1. Ta5NbN6 [Pm], neutral C interstitial, 24-atom cell, from the pure elements: PET-OMat-S (machine-learned potential) defect formation energy 3.03 eV
2. MoTaC2 [#187], neutral Va_C defect, 36-atom simulation cell, with respect to the elemental phases: MACE-MPA-0 (machine-learned potential) defect formation energy 1.27 eV
3. WHfN2 [#187], neutral Va_N defect, 36-atom simulation cell, with respect to the elemental phases: PBE defect formation energy 3.27 eV
4. Zn4CdO5 [#8], neutral Va_O defect (site 4 of 5), 30-atom simulation cell, with respect to the elemental phases: MACE-MPA-0 (machine-learned potential) defect formation energy 4.33 eV